DFT-PBEsol predicts that a neutral Ta vacancy in TaW2N3 [P-6m2] (24-atom cell, from the pure elements) (remark: doubtful: it includes the strain energy of another functional's geometry) has a defect formation enthalpy ΔHf of 0.7 eV.
PBEsol+U predicts that CrF2(010) surface [P2_1/c, #14] (9.3 Å film) (remark: doubtful: it includes the strain energy of another functional's geometry) has a surface formation energy of 1.0 J m⁻².
DFT-PBEsol gives a (001) slab of galena (PbS) [Fm-3m, #225] (5.9 Å film) a mean NN distance of 2.661 Å, a separation of the film's two opposite outermost atomic planes of 2.800 Å and a minimum nearest-neighbour distance of 2.661 Å.
DFT-r2SCAN predicts that MnCdV2O7 [C2, #5] (remark: not the ground state) has a magnetic moment of 0.5 Bohr magnetons per atom.
WC gives GaBSb2(11-20) surface [R3m, #160] (4.0 Å film) a valence band maximum below the vacuum level of 4.9 eV.
HSE06@PBE gives ordered Si0.5Ge0.5(100) surface [Pmna, #53] (6.0 Å film, hydrogen-capped) a valence band maximum below the vacuum level of 5.1 eV.
DFT-PBE predicts that TaGe2(001) surface [Fddd, #70] (8.9 Å film) has a density of states N(E) averaged over approximately EF ± 0.2 eV of 0.829 states/eV per atom.
DFT-PBEsol gives a neutral Ga-on-Al antisite in Ga2AlP3 [I-4m2, #119] (30-atom cell) a theoretical largest Eg near the Fermi energy of 1.484 eV and a theoretical energy separation between the highest filled and lowest empty states of 1.484 eV.
DFT-r2SCAN gives a neutral Pt interstitial in Pt [Fm-3m] (27-atom cell, from the pure elements) a defect formation enthalpy ΔHf of 8.1 eV.
DFT-PBE gives InGaS3 [R32, #155] a C33 of 120.4 GPa, a C44 of 16.79 GPa, a Poisson's ratio νH in the Hill approximation of 0.358, a longitudinal sound velocity vl (polycrystalline) of 4.914 km s⁻¹, a vt (polycrystal) of 2.308 km s⁻¹ and a Debye temperature from elastic constants of 281.4 K.
r²SCAN+rVV10 predicts that aurostibite (AuSb2) has a density of states N(E) averaged over approximately EF ± 0.4 eV of 0.383 states/eV per atom.
RPBE predicts that FeIrAl2 [Fm-3m] (remark: doubtful) has a density of states N(E) averaged over approximately EF ± 0.4 eV of 0.597 states/eV per atom.
vdW-DF gives MgSiO3(100) surface [C2/m, #12] (12.3 Å film) a valence band maximum below the vacuum level of 7.8 eV.
DFT-r2SCAN predicts that a N-for-O substitution (next to 1 W) in WO3 [P-42_1m, #113] (8.33% N) (remark: doubtful) has a cell length a of 7.652 Å and a unit-cell parameter c of 3.868 Å.
LAK predicts that In3Al3P3SbAs2 [P31m, #157] has an effective mass of electrons of 0.18 m_0.
DFT-PBEsol predicts that D022 TiAl3 has an average volume per atom of 16 Å^3/atom.